Simulation summary

Calculations on S5 Se3 Ta1 W3 in Cm (-1% isotropic strain within the (100) plane) with vdW-DF-cx yield a DOS within ~0.4 eV of EF of 0.272 states/eV per atom. Calculations on Co8 Mn4 Ta3 V1 in Pm3̄m (+1.5% isotropic strain within the (111) plane) with optB86b-vdW yield a DOS within ~0.4 eV of EF of 0.826 states/eV per atom, a spin polarization ratio near the Fermi energy of 16.62 % and a largest single-site spin moment (m_max) of 3.214 Bohr magnetons. With WC, we obtain for Al5 Ta1 Ti6 in P2/m a DOS within ~0.4 eV of EF of 0.843 states/eV per atom. Calculations on AuCu3-type LuGa₃ with r2SCAN-L yield a DOS within ~0.4 eV of EF of 0.371 states/eV per atom. With BEEF-vdW, we obtain for Al12 Cu1 Ni1 in R3̄ (uniaxial strain ε = -1% along [112̄0]) a DOS within ~0.4 eV of EF of 0.393 states/eV per atom. Calculations on Ta2NbIr3Ga3 in Amm2 (Amm2 order with 67% unlike pairs) with OFR2 yield a DOS within ~0.4 eV of EF of 0.371 states/eV per atom. With PBEsol+SOC, we obtain for Mn4HgO5 in I4/m (spins alternating (001) planes) a DOS within ~0.4 eV of EF of 0.295 states/eV per atom, a largest single-site spin moment (m_max) of 4.264 Bohr magnetons and a maximum absolute local orbital moment of 0.002 Bohr magnetons. With HSE12s, we obtain for B2 Co5 in C2/c (remark: doubtful: the cell isn't fully relaxed) a DOS within ~0.4 eV of EF of 0.217 states/eV per atom, a spin polarization ratio near the Fermi energy of -9.81 % and a largest single-site spin moment (m_max) of 2.021 Bohr magnetons.